Calculated properties

Al3Ag4 (space group P-1, No. 2); r²SCAN; density of states at the Fermi level: 0.23 per eV per atom
PtNa2RbF8 (space group P2/m, No. 10); HSE06; computed smallest direct gap: 2.54 eV
SrLa2SnC (space group P4/mmm); r²SCAN; maximum ρλ over the transport axes: 102 ×10⁻¹⁶ Ω m²
Tutton salt Rb2Cu(SO4)2·6H2O; r2SCAN+U; ΔH_f: -1.4 eV/atom